First-principles data

Q: What does DFT-PBE give for TaPtSi (P21/m)?
A: The density is 14.53 g/cc, the energy above the convex hull of competing phases is 29 meV/atom, the energy of cohesion is 6.76 eV atom⁻¹ and the N(E_F) is 0.56 per eV per atom.

Q: What does DFT-r2SCAN give for K₂PdH₄ (No. 139)?
A: The density is 2.42 g/cc, the energy above the convex hull of competing phases is -42 meV/atom and the energy of cohesion is 2.52 eV atom⁻¹.

Task: estimate the DFT-r2SCAN result for LaRh₂Ge₂ (No. 129).
Answer: density 8.75 g/cc, energy above the convex hull of competing phases 21 meV/atom, energy of cohesion 5.46 eV atom⁻¹ and N(E_F) 0.57 per eV per atom

Task: estimate the DFT-r2SCAN result for SrNi₅Ge₂P (No. 63).
Answer: density 7.14 g/cc, energy above the convex hull of competing phases 12 meV/atom, energy of cohesion 4.55 eV atom⁻¹ and N(E_F) 0.51 per eV per atom

Q: What does r2SCAN+rVV10 give for Rb₂CuMnBr₆ (No. 55)?
A: The density is 4.51 g/cc, the energy of cohesion is 3.12 eV atom⁻¹ and the N(E_F) is 0.097 per eV per atom.

Q: What does DFT-PBE give for Hf₇O₄N₆Cl₂ (No. 164)?
A: The density is 9.08 g/cc, the energy above the convex hull of competing phases is 126 meV/atom and the energy of cohesion is 6.99 eV atom⁻¹.

Q: What does DFT-r2SCAN give for Gd₂ONH (No. 156)?
A: The density is 8.29 g/cc, the energy above the convex hull of competing phases is 31 meV/atom and the energy of cohesion is 5.73 eV atom⁻¹.

Q: What does DFT-PBE give for double perovskite Cs₂NaMoCl₆ (No. 225)?
A: The density is 3.34 g/cc, the energy above the convex hull of competing phases is 20 meV/atom and the energy of cohesion is 3.34 eV atom⁻¹.